First-principles data

formula & space group & system & method & remark & result \\
\hline
SnSi3 & P-4m2 & - & r2SCAN+rVV10 & - & magnetic moment per atom 0.0 μ_B/atom \\
sodium hexabromorhenate & R-3 & - & r2SCAN+rVV10 & - & area-normalized exfoliation energy 11.7 meV/Å^2 \\
CSiZr3 & Cmcm & - & r²SCAN & - & bulk elastic modulus 156 GPa \\
pyrite-type CdSe2 & - & gap: HSE06, wavelength: 589, thickness: 500 & r2SCAN+rVV10 with independent particles and HSE06's gap, where absorption reaches 1 per μm & by direct transitions alone, 0.25 eV above the indirect gap & optical absorption edge taken at α = 1 μm⁻¹ 1.75 eV \\